Computed values

[AM05] trigonal Pd3AgCu3AuIn4 [P3m1, trigonal]: near-Fermi-level density of states (DOS, window half-width ≈ 0.4 eV) = 0.325 states/eV per atom
[HSEsol] triclinic Hf2Mo2C3 [P-1, triclinic]: near-Fermi-level density of states (DOS, window half-width ≈ 0.4 eV) = 0.329 states/eV per atom
[r2SCAN meta-GGA] orthorhombic Pt5NiAs [Pmmm, orthorhombic] (remark: doubtful: the run may have ended in a false, metastable or unconverged electronic or spin state): near-Fermi-level density of states (DOS, window half-width ≈ 0.4 eV) = 0.800 states/eV per atom, maximum local spin moment = 1.192 μB
[HSE06 hybrid DFT] TaW [P4/nmm], Nb substituting for Ta, 1 in 16: near-Fermi-level density of states (DOS, window half-width ≈ 0.4 eV) = 0.587 states/eV per atom
[HISS] hexagonal ScHfN2 [P6_3/mmc, hexagonal], nitrogen-site oxygen, 1 of 16 replaced: near-Fermi-level density of states (DOS, window half-width ≈ 0.4 eV) = 0.234 states/eV per atom
[BEEF-vdW] cubic VIr3 [Pm-3m, cubic]: near-Fermi-level density of states (DOS, window half-width ≈ 0.4 eV) = 0.719 states/eV per atom
[HSE03] hexagonal Ba3Sr2Al5Sn [P-6m2, hexagonal] (remark: doubtful): near-Fermi-level density of states (DOS, window half-width ≈ 0.4 eV) = 0.347 states/eV per atom
[GAM] orthorhombic Sc6ZnAl5 [Cmmm, orthorhombic]: near-Fermi-level density of states (DOS, window half-width ≈ 0.4 eV) = 0.503 states/eV per atom
[optB88-vdW] rhombohedral Sc2BiS [R-3m, rhombohedral], bismuth-site arsenic, 1 of 7 replaced: near-Fermi-level density of states (DOS, window half-width ≈ 0.4 eV) = 0.506 states/eV per atom
[HSE06 hybrid DFT] L12 MnNi3 [Pm-3m, cubic], nickel-site lithium, 1 of 24 replaced: near-Fermi-level density of states (DOS, window half-width ≈ 0.4 eV) = 0.299 states/eV per atom, spin polarisation in the vicinity of the Fermi level = -32.17 %, total magnetic moment per cell = 46.99 μB, maximum local spin moment = 3.974 μB
[r2SCAN meta-GGA] W3GeSi5 [Fmm2], In substituting for Si (next to 1 Ge, 4 Si and 5 W), 1 in 15: near-Fermi-level density of states (DOS, window half-width ≈ 0.4 eV) = 0.194 states/eV per atom
[r2SCAN meta-GGA] Cu11Sb3 [Pm], neutral Cu-on-Sb antisite (site 1 of 3), 28-atom cell: near-Fermi-level density of states (DOS, window half-width ≈ 0.4 eV) = 0.265 states/eV per atom